CdHg2C3N6 (C2/m) by PBEsol (remark: doubtful: the cell and its end members may not have kept one structure) -> mixing enthalpy with respect to R$\bar{3}$m CdCN$_{2}$ and R$\bar{3}$m HgCN$_{2}$ -0.241 meV per atom